K2AuP (Cmcm) | Boltzmann equation in r2SCAN | Wigner coherence term as a fraction of the total lattice thermal conductivity at room temperature (r2SCAN, Boltzmann transport) 10.85 % | κ_L anisotropy (max/min) at room temperature from the r²SCAN phonon BTE 1.28 | κ_lat along the lowest-conductivity axis (T = 300 K, BTE, r²SCAN) 1.03 W m-1 K-1 | mean relative spectral width of the phonon modes at room temperature from Boltzmann transport theory at the r²SCAN level 4.34 % | κ_l,avg at room temperature (r²SCAN) 1.14 W m-1 K-1
RbMoSbO6 (Ima2) | Boltzmann equation in r2SCAN | Wigner coherence term as a fraction of the total lattice thermal conductivity at room temperature (r2SCAN, Boltzmann transport) 21.06 % | κ_L anisotropy (max/min) at room temperature from the r²SCAN phonon BTE 1.45 | κ_lat along the lowest-conductivity axis (T = 300 K, BTE, r²SCAN) 1.63 W m-1 K-1 | mean relative spectral width of the phonon modes at room temperature from Boltzmann transport theory at the r²SCAN level 2.48 % | κ_l,avg at room temperature (r²SCAN) 1.99 W m-1 K-1
strontium tellurate (SrTeO4) (Pbcn) | Boltzmann equation in r2SCAN | Wigner coherence term as a fraction of the total lattice thermal conductivity at room temperature (r2SCAN, Boltzmann transport) 7.00 % | κ_L anisotropy (max/min) at room temperature from the r²SCAN phonon BTE 2.19 | κ_lat along the lowest-conductivity axis (T = 300 K, BTE, r²SCAN) 1.80 W m-1 K-1 | mean relative spectral width of the phonon modes at room temperature from Boltzmann transport theory at the r²SCAN level 1.80 % | κ_l,avg at room temperature (r²SCAN) 3 W m-1 K-1
Ca6ZrSe8 (Fm-3m) | Boltzmann equation in r2SCAN | Wigner coherence term as a fraction of the total lattice thermal conductivity at room temperature (r2SCAN, Boltzmann transport) 7.65 % | κ_L anisotropy (max/min) at room temperature from the r²SCAN phonon BTE 1.00 | κ_lat along the lowest-conductivity axis (T = 300 K, BTE, r²SCAN) 4.08 W m-1 K-1 | mean relative spectral width of the phonon modes at room temperature from Boltzmann transport theory at the r²SCAN level 1.25 % | average κ_L at room temperature (BTE, r2SCAN) 4.08 W m-1 K-1 | isotropically averaged lattice contribution to the thermal conductivity for a crystallite size of 20 nm at room temperature (DFT, r2SCAN) 2.01 W m-1 K-1